Computed values

Q: What does PBEsol+DMFT give for Co4Fe4Si3Ge (Pm)?
A: The theoretical band gap is 0.00 eV.

Task: estimate the WC result for the AgScLa2(110) surface (P4mm) (15.1 Å slab).
Answer: theoretical band gap 0.00 eV

Q: What does DFT-HSE06 give for the In4NiCa(110) surface (Cmcm) (4.2 Å slab)?
A: The theoretical band gap is 0.00 eV.

Task: estimate the HISS result for a (110)-oriented film of TaInBaO5 (~11 Å thick, indexed on the ordered crystal's axes).
Answer: theoretical band gap 4.98 eV

Task: estimate the DFT-PBEsol result for the (010) surface of NbCuTe2 (P21/m) (7.5 Å film).
Answer: theoretical band gap 0.26 eV

Task: estimate the HSEsol result for a (11-20)-oriented film of PdScSi (~11 Å thick, indexed on the ordered crystal's axes).
Answer: theoretical band gap 0.00 eV

Task: estimate the TASK result for a nanosheet of Ge2PtSe2Te2 (C2/m) (1L).
Answer: theoretical band gap 1.34 eV

Q: What does DFT-PBEsol give for BaNa4As2 (R-3m)?
A: The theoretical band gap is 0.59 eV.

Task: estimate the HSE12s result for the CoTaZrSi2(100) surface (I-4m2) (7.5 Å slab).
Answer: theoretical band gap 0.00 eV

Task: estimate the DFT-HSE06 result for the Co6ScGe4Si2(10-11) surface (P6/mmm) (7.4 Å slab).
Answer: theoretical band gap 0.00 eV

Q: What does optB88-vdW give for Rb2SrSn2S4 (C2/m)?
A: The theoretical band gap is 0.90 eV.

Task: estimate the DFT-r2SCAN result for Mn4WNb5 (P4/mmm).
Answer: theoretical band gap 0.00 eV